Task: estimate the r2SCAN result for Hf2Ni2Sn (space group P4/mbm).
Answer: electric field gradient V_zz at Hf 21.2 ×10²¹ V/m², (V_xx − V_yy)/V_zz at the Hf site 0.70, absolute value of eQV_zz/h at the hafnium nucleus 1725 MHz, maximum hafnium nuclear quadrupole resonance (NQR) frequency 350 MHz, electric field gradient V_zz at Ni -3.43 ×10²¹ V/m² and (V_xx − V_yy)/V_zz at the Ni site 0.07

Task: estimate the r2SCAN result for Ba2AgGa2 (space group C2/m).
Answer: ρ × λ (worst axis) 74.0 ×10⁻¹⁶ Ω m²

Task: estimate the r2SCAN result for tetragonal Ru2TaSi (space group I4/mmm).
Answer: ⟨V_Bader⟩(Si) 12.6 Å^3

Task: estimate the r2SCAN with spin–orbit coupling result for monoclinic AgCuF4 (space group C2/c).
Answer: r2SCAN band gap with spin-orbit coupling 0.40 eV

Q: What does r2SCAN give for Tl2ScInO6 (space group R3)?
A: The mean atoms-in-molecules (AIM) charge on Tl is 1.58 e, the mean atoms-in-molecules (AIM) charge on Sc is 2.13 e, the mean atoms-in-molecules (AIM) charge on In is 1.97 e and the mean atoms-in-molecules (AIM) charge on O is -1.21 e.

Task: estimate the r2SCAN+rVV10 result for hexagonal W3MoSe4S4 (space group P-6m2).
Answer: conduction-band effective mass 0.64 m₀

Task: estimate the r2SCAN+rVV10 result for monoclinic Y4CP (space group C2/c).
Answer: shear modulus of elasticity 39.1 GPa, E-modulus 96.5 GPa, Poisson ratio (ν) 0.24, crystallographic density D_x 4.40 g cm⁻³, bulk modulus (K) 58.8 GPa and universal anisotropy index (5G_V/G_R + K_V/K_R − 6) 0.43

Task: estimate the r2SCAN result for monoclinic Zr4PS5 (space group C2/m).
Answer: mean atoms-in-molecules (AIM) charge on Zr 1.97 e, mean atoms-in-molecules (AIM) charge on P -1.90 e and mean atoms-in-molecules (AIM) charge on S -1.19 e

Task: estimate the r2SCAN+rVV10 result for orthorhombic Ca3YTe4 (space group Cmmm).
Answer: DOS(E_F) (with SOC) 0.28 per eV per atom

Q: What does r2SCAN give for ZrZn2In (space group P4/mmm)?
A: The σ_abs/V for a small spherical nanoparticle in water at λ = 400–700 nm is 12 μm²/μm³ and the σ_abs/V for a small spherical nanoparticle in water at λ = 700–1350 nm is 7.5 μm²/μm³.

Q: What does r2SCAN give for TaNi2B2 (space group I4/mmm)?
A: The volume is 10 Å³/atom.

Task: estimate the r2SCAN+rVV10 result for monoclinic Na2SrCeBr8 (space group P2/m).
Answer: electric field gradient V_zz at Na 0.53 ×10²¹ V/m², (V_xx − V_yy)/V_zz at the Na site 0.21, absolute value of eQV_zz/h at the sodium nucleus 1.34 MHz, maximum sodium nuclear quadrupole resonance (NQR) frequency 0.674 MHz, electric field gradient V_zz at Sr -8.06 ×10²¹ V/m² and (V_xx − V_yy)/V_zz at the Sr site 0.46